| compound | system | method | remark | nearest-neighbor W-O distance (charge state +1) [Å] | nearest-neighbor W-O distance (charge state 0) [Å] |
|---|---|---|---|---|---|
| rhombohedral lanthanum aluminum oxide | W interstitial | r2SCAN | this charge state isn't settled | 2.05 | 2.06 |